First-principles data

Task: estimate the MVS result for Ba5Sb2OSe [P4/mmm, tetragonal].
Answer: theoretical band gap 1.20 eV

Q: What does BEEF-vdW give for AgCuLa2Sr2O8 [Amm2, orthorhombic] (remark: doubtful: it includes the strain energy of another functional's geometry)?
A: The E_f is -2.16 eV atom⁻¹.

Task: estimate the HSE06+D3(BJ) result for C6H6INO [P2_1, monoclinic].
Answer: lowest zone-centre optic mode frequency (negative when imaginary) 26.15 cm-1

Q: What does DFT (PBEsol) give for Au2Ti [I4/mmm, tetragonal]?
A: The magnetic moment is 0.10 μB/atom.